Computed values

We ran r²SCAN+rVV10//rev-vdW-DF2 on star-C4 adsorbed on Ru(10-15) (star-C4: three bare carbon atoms around a fourth) (remark: the same calculation in rev-vdW-DF2 missed its lab check) and found that its energy of formation from CH4(g) and H2(g) is 6.58 eV.